monoclinic Cs2 Ga1 In1 Te4 (#15) | HSE06 | calculated minimum direct band gap: 2.26 eV
monoclinic BiCd(OH)Te2·5H2O (#8) | HSE06 | calculated minimum direct band gap: 1.78 eV